First-principles data

At the evGW0@r2SCAN level, chalcopyrite GaAgSe2 (uniaxial [110] strain of +1.6%) shows a calculated smallest direct gap of 1.377 eV. When unstrained GaAgSe2 (I-42d) is measured, the band gap is 1.81 eV (298 K, direct). According to HSE06 hybrid DFT, PbSe2 (Pa-3) (+2.4% biaxial strain in the (111) plane, other dimensions held) has a calculated smallest direct gap of 1.311 eV, an energy relative to the unstrained cell of 8.965 meV/atom and a mean in-plane stress, positive in tension of 1.807 GPa. At the r2SCAN meta-GGA level, tetragonal AlHg2AgS4 (I-42m, #121) shows a calculated smallest direct gap of 0.910 eV. At the r2SCAN meta-GGA level, orthorhombic BaCsBr3 (Pnma, #62) (fixed CsPbBr3 cell) shows a calculated smallest direct gap of 4.799 eV. According to HSE06 hybrid DFT, monoclinic Ge7Si (Cm, #8) (+2.25% [100]/[010] shear strain) has a calculated smallest direct gap of 0.813 eV, an energy relative to the unstrained cell of 1.714 meV/atom and a shear stress of 1.080 GPa. At the HISS+SOC level, rhombohedral NbLaBa2O6 (R-3, #148) (under biaxial strain of +1.6% in the (0001) plane) shows a calculated smallest direct gap of 5.386 eV. At the HSE06 hybrid DFT level, rhombohedral BiP3 (R3, #146) shows a calculated smallest direct gap of 1.155 eV. At the PBE0 level, Sc2O2S (C2/c) shows a calculated smallest direct gap of 4.482 eV.